Calculated properties

Crystal  Symmetry  Theory  Result
monoclinic Li3AgPu2S6  C2/m  r2SCAN shifted to the HSE06 gap  calculated absorption onset relative to the band gap 0.31 eV; direct optical absorption onset E_onset at 10 μm⁻¹ 1.46 eV; linear absorption coefficient (direct transitions, 589 nm) 23 per μm; theoretical maximum power conversion efficiency of a 0.5 μm thick solar cell from direct absorption 23.8 %
tetragonal Y4PdAl3  P4/mmm  r2SCAN  worst-axis resistivity scaling figure of merit ρ_0 × λ 46.7 ×10⁻¹⁶ Ω m²
hexagonal Ni7Ga2Ge2  P-6m2  r2SCAN  worst-axis resistivity scaling figure of merit ρ_0 × λ 65.7 ×10⁻¹⁶ Ω m²
orthorhombic VCu3Au4  Pmma  r2SCAN  atomic volume 15 Å³ per atom
tetragonal Mg3Cu2Zn  P4/mmm  r2SCAN  DOS at E_F 0.28 per eV per atom
orthorhombic Ca4PdCu3  Pmm2  r2SCAN  ΔE_f -0.3 eV atom⁻¹
tetragonal La5In4Al  P4/mmm  r2SCAN  rigidity modulus 22.8 GPa; Young's modulus (Y) 59.5 GPa; Poisson ratio 0.31; density ρ 6.47 g/cm3; bulk modulus 51.5 GPa; Ranganathan–Ostoja-Starzewski anisotropy index 3.6
monoclinic CsKAuF6  Cm  r2SCAN  total magnetic moment per atom 0.0 μB/atom
tetragonal Na6CrCl8  I4/mmm  r2SCAN+U  saturation magnetic polarisation J_s 0.13 T
tetragonal SrPdPtSi2  I-4m2  r2SCAN  ΔE_f -0.9 eV atom⁻¹
monoclinic Nd4B4O11F2  C2/c  r2SCAN  atomic volume 11 Å³ per atom
monoclinic Ni5Rh2Pt5  C2/m  r2SCAN  ΔE_f -0.1 eV atom⁻¹